First-principles data

r2SCAN predicts that an O atom (neighbours Zn at 1.86 Å (which has 3 O), Zn at 1.95 Å (4 O), In at 2.05 Å (5 O); 2.68 Å from the defect) at interstitial H (charge 0; as H on metal; nearest metals Zn at 1.6 Å, In at 2.1 Å, Zn at 3.2 Å, In at 3.5 Å and Ga at 3.6 Å) in amorphous InGaZnO₄ with a low mass density of 4.75 g cm⁻³ (remark: a learned potential made the glass; the structure isn't a minimum in HSE06; this form is never the stable one in HSE06) has a s-channel spin population in the atom's projector augmented-wave sphere of 0.003 electrons and a p-orbital spin population in the atom's PAW sphere of 0.130 electrons. LDA on r2SCAN+rVV10 geometries predicts that a free-standing (011) slab of monoclinic (P21/c) ZrO₂ with 8 cation layers (double-sided HCl adsorption, 1 per side per 38 Å² cell) (remark: not checked against measurements) has a surface energy (mean of both faces, relative to the crystal and free HCl at 0 K) of 0.54 J/m^2, an excess energy over the bulk monoclinic (P21/c) polymorph and free HCl molecules at 0 K of 159.9 meV per cation and a ΔE per adsorbed HCl with respect to the clean film (negative when adsorption is favored) of -2.720 eV. r2SCAN + SOC + Boltzmann transport gives LuNi₂Si₂ in I4/mmm, #139 (remark: the same calculation in r2SCAN missed its lab check) an electron-phonon resistivity at 295 K along [100] of 21.0 micro-ohm cm, a c-axis phonon-limited resistivity at 295 K of 11.6 micro-ohm cm and an orientationally averaged phonon-limited resistivity at 295 K of 16.5 micro-ohm cm. RPBE ΔSCF on r2SCAN+rVV10 geometries gives an Al atom (bonded to 3 N) of gaseous tris(dimethylamido)aluminium (Al(NMe2)3) (isolated molecule) (remark: its lab check passed, but lacked some of these elements; its calibration, in a metal, may not carry over) an E_B(Al 2p3/2) (E_vac = 0, calibrated to one experimental line) of 78.60 eV. HISS gives near-interface Ge dangling bond (back bonds: 2 Ge, 1 O) in GeO₂ on Ge(001) (at a depth of 0.8 Å in the Ge from interface 1) (remark: one site in one model; shallow levels aren't counted) a ground-state charge state in the p-type limit (E_F at the Ge VBM) of 1 e and a q at E_F = E_CBM of Ge of -1 e. RPBE//rev-vdW-DF2 predicts that the surface reaction HCOOH_ads → HCO_ads + OH_ads over Rh(211) has an activation energy (E_a) relative to the adsorbed reactant state of 0.89 eV and a transition-state level on the energy profile, with the gas-phase reactant as zero of 0.51 eV. optB88-vdW//rev-vdW-DF2 gives the reaction Si2H6* → SiH3SiH2* + H* on Ru(0001) precovered with 1.9 acac per nm² (1.59 nm² cell, acac: acetylacetonate) (remark: the same calculation in rev-vdW-DF2 missed its lab check on clean surfaces' barriers) a transition-state level on the energy profile, with the gas-phase reactant as zero of -4.30 eV. r2SCAN predicts that a Liᵢ-C_Si pair in alpha-quartz SiO₂ in P3₂21, #154 (defect charge of +1) has an O Bader charge averaged over 2 atoms located 1.2 Å from the center of the defect of -1.40 e, an O Bader charge averaged over 2 atoms located 2.3 Å from the center of the defect of -1.40 e, a Si Bader charge averaged over 2 atoms located 2.8 Å from the center of the defect of 3.23 e, an O Bader charge averaged over 3 atoms located 3.1 Å from the center of the defect of -1.63 e, a Si Bader charge averaged over 4 atoms located 3.6 Å from the center of the defect of 3.23 e and a Bader charge on a single Si atom at 3.9 Å from the defect centre of 3.23 e.